{"formula": "rock-salt NaCl", "sg": "Fm-3m", "xc": "r2SCAN+D4", "sound velocity, longitudinal [km/s]": 4.82, "S-wave velocity VS [km/s]": 2.81, "θ_Debye [K]": 329, "experiment": "longitudinal speed of sound 4.56 km/s (300 K, isotropic average from single-crystal constants), transverse speed of sound 2.63 km/s (halite, isotropic polycrystal average), Debye temperature 321 K (0 K)"}